compound; theory; nearest Al neighbor distance in the transition-state geometry of the most favorable hop [Å]; elevation above the unadsorbed surface's outermost atom at the activated state of the easiest hop [Å]; magnitude of the adatom's Hirshfeld magnetic moment (spin only) at the easiest hop's transition state [μB]
Ge adatom on Al(100); r2SCAN+rVV10; 2.49; 1.91; 0.00